DFT results

1. hexafluoroacetylacetone (enol) adsorbed on β-Si3N4(0001) with 6.0 OH and 6.0 NH per nm², coverage 0.67 per nm², intact: r2SCAN+rVV10 (remark: the surface is metastable, as it has a lower form) d_min(H···O) of O-H···O hydrogen bonds, adsorbate H to acceptor 2.08 Å, largest change in d(O–H) from the free to the adsorbed molecule -0.021 Å, largest change in d(C–F) from the free to the adsorbed molecule 0.021 Å
2. pyridine adsorbed on Si(111), with one OH on each top Si atom, coverage 0.87 per nm², intact: r2SCAN+rVV10 (remark: an idealized termination) O-H(surf)···N hydrogen bond length (shortest, H···N) 1.62 Å
3. SiMe3(NHSiMe3) adsorbed on Si0.5Ge0.5(100), with OH on each dimer's Si and H on its Ge, on alternate sides of the row, not dissociated, surface concentration 0.82E14 cm-2: r2SCAN+rVV10 (remark: one random arrangement of the alloy) O-H(surf)···N hydrogen bond length (shortest, H···N) 1.82 Å, largest change in d(Si–N) from the free to the adsorbed molecule 0.032 Å
4. Ti(NMe2)4 adsorbed on hydroxylated rutile SnO2(110), with 4.7 terminal OH and 4.7 bridging OH per nm², coverage 0.78 per nm², intact: r2SCAN+rVV10 (remark: the gap nearly closes, so it's sensitive to the cell and method; at best metastable, as a reacted form is lower in r2SCAN+rVV10) O-H(surf)···N hydrogen bond length (shortest, H···N) 1.93 Å, largest change in d(Ti–N) from the free to the adsorbed molecule 0.028 Å, largest change in d(C–N) from the free to the adsorbed molecule 0.015 Å